Simulation summary

When a slab model of the (10-10) surface of Sc3Ir2In3 (slab thickness of about 13 Å, indexed in the ordered cell, Sc atoms nearest the surface replaced with Mg) is calculated with DFT-PBEsol, the workfunction is 3.90 eV.

We ran DFT (LDA) on an Au2InSn(11-20) slab in R3m (t_film = 5.9 Å) and found that its workfunction is 4.46 eV.